Computed values

## Mg segregated to the coincidence interface between Ru(0001) and O-terminated alpha-quartz SiO₂(0001), solute at its lowest-energy site, one per 0.82 nm², with SiO₂ strained -0.9% and -0.9% to fit a 13:4 surface-cell match at 13.9° rotation
r2SCAN meta-GGA results
remark: an idealized interface, with no sites tried inside the SiO2; a lower, rearranged form isn't counted
shortest Mg-O distance from the solute: 1.93 Å
Bader charge of the magnesium solute: 1.74 e
volume of the Voronoi polyhedron around the Mg solute: 13.9 Å3